{"compound": "β-Si3N4(0001) with 6.0 OH and 6.0 NH per nm², after replacing 6.0 OH per nm² by Cl", "system": "1.50 nm² cell", "method": "r2SCAN+rVV10", "remark": "the starting surface has a lower form", "initial mean Bader charge of surface Si later bonded to 1 added Cl [e]": 3.25, "final-state mean Bader charge of surface silicon bonded to 1 added Cl [e]": 3.18, "average initial length of the Si–N back bonds left unbroken by the modification, for surface Si atoms that bond to 1 added Cl [Å]": 1.724, "average backbond length to N after the modification for surface Si bound to 1 of the added Cl (intact backbonds only) [Å]": 1.708}
{"compound": "gaseous Os(OH)3⁺", "system": "triplet, cation of: trihydroxoosmium", "method": "ωB97X-D3(BJ)", "center–ligand internuclear distance R(Os–O) [Å]": 1.792, "minimum bond angle θ(O–Os–O) [°]": 119, "θ_max(O–Os–O) [°]": 122}